Calculated properties

compound	symmetry	system	functional	remark	result
Fe5Rh	-	(100) surface slab, approx. thickness 13 Å, Cu instead of the outermost Fe	r2SCAN	-	density of states within about 0.2 eV of the Fermi energy 0.493 states/eV per atom; spin polarization near E_F -45.85 %; largest local magnetic moment (spin contribution) 2.899 μ_B
TiMo7	R-3m	point defect V_{Mo}× (site 3 of 3), 32-atom simulation cell	r2SCAN	-	density of states within about 0.4 eV of the Fermi energy 0.651 states/eV per atom
SiO2	-	(10-11) surface slab, approx. thickness 14 Å, S instead of the outermost O	WC	-	conduction band minimum below the vacuum level 5.03 eV
Ag8Ge	I4/mmm	(100) surface, 8.6 Å film	r2SCAN	-	density of states within about 0.2 eV of the Fermi energy 0.273 states/eV per atom
Ag2AlGaTe4	I-4	Ge substituting for Al, 1 in 4	PBEsol	-	energy of substitution 1.49 eV
CrAl4	-	(101) surface slab, thickness ≈ 12 Å, indexed as {215} in the underlying tetragonal cell, Au substituted for the outermost Al	HSEsol	-	magnetic moment 0.60 μ_B/atom
Sc2RuGeSi	C2/m	-	r2SCAN	-	cell volume per atom 17.5 Å³/atom
Ti6In2N	-	(111) surface slab, film thickness ~10 Å, plane indexed on the ordered lattice, Fe replacing the outermost In atoms	PBEsol+DMFT	-	theoretical energy gap 0.00 eV
Ta3FeS6	P6322	point defect Co_{Fe}, 1-in-4 replacement	r2SCAN	doubtful: the cell isn't fully relaxed	density of states within about 0.4 eV of the Fermi energy 0.329 states/eV per atom; spin polarization near E_F 13.32 %; total spin moment m_s of the cell 8.258 μ_B; largest local magnetic moment (spin contribution) 3.144 μ_B
Cd4ZnS4Se	Imm2	(100) surface, 8.1 Å film	HSE06	-	conduction band minimum below the vacuum level 3.89 eV
Rh2CuSi	Fm-3m	Zn substituting for Cu, 1 in 8	optB86b-vdW	doubtful: it includes the strain energy of another functional's geometry	energy of substitution -0.63 eV
Ta5Nb4Ru	P4/mmm	-	MS0	-	theoretical energy gap 0.00 eV
Sc8AgAu3Hg2Al2	Cm	-	HSE06	-	theoretical energy gap 0.00 eV
mitrofanovite Pt3Te4	-	point defect Rh_{Pt} (next to 3 Pt and 3 Te), doped with 8.33% rhodium	vdW-DF3-opt2	-	density of states within about 0.4 eV of the Fermi energy 0.369 states/eV per atom
Nb5Se4	I4/m	point defect W_{Nb} (12-fold site), 1-in-15 replacement	MS1	doubtful: the average over energy may be far from the value at the Fermi level itself, and can even change the other way	density of states within about 0.4 eV of the Fermi energy 0.532 states/eV per atom
GaAl6BN8	F-43m	point defect V_{N}× (next to 3 Al and 1 Ga), 32-atom simulation cell	r2SCAN	doubtful: the moment doesn't fit the electron count, so bands are partly filled on this k-mesh	total spin moment m_s of the cell 0.888 μ_B; largest local magnetic moment (spin contribution) 0.120 μ_B
TaNi4Ga	C2/m	(010) surface, 7.8 Å film	r²SCAN+rVV10	-	density of states within about 0.2 eV of the Fermi energy 0.740 states/eV per atom
BaZnGa2Al	I-4m2	point defect Al_{i}×, 25-atom supercell, referenced to the pure elements	r2SCAN	-	formation enthalpy 2.33 eV
C38-type MnAlGe	-	-	r2SCAN	-	density of states within about 0.4 eV of the Fermi energy 0.340 states/eV per atom; spin polarization near E_F 32.95 %; G_H 73.82 GPa; Hill-averaged Young's modulus 181.4 GPa; second-order elastic constant C11 176.1 GPa; second-order elastic constant C12 77.92 GPa
Rb2KVOF5	I4mm	Na substituting for Rb, 1 in 6	HSE06	doubtful	theoretical width of the largest electronic gap close to E_F 3.812 eV
LaPdAs	P63/mmc	-	BEEF-vdW	doubtful: the average over energy may be far from the value at the Fermi level itself, and can even change the other way	density of states within about 0.4 eV of the Fermi energy 0.487 states/eV per atom
TiNb2V	F-43m	(110) surface plane, 4.5 Å thick film	PBEsol+SOC	-	density of states within about 0.2 eV of the Fermi energy 1.645 states/eV per atom; largest local magnetic moment (spin contribution) 1.108 μ_B; largest absolute orbital contribution to an atom's magnetic moment 0.023 μ_B
Ru3NiAl6	Amm2	point defect V_{Ru}× (next to 9 Al, 1 Ni and 4 Ru), 30-atom simulation cell	PBEsol	-	density of states within about 0.4 eV of the Fermi energy 0.377 states/eV per atom
CaRh2P2	I4/mmm	-	LAK	-	density of states within about 0.4 eV of the Fermi energy 0.493 states/eV per atom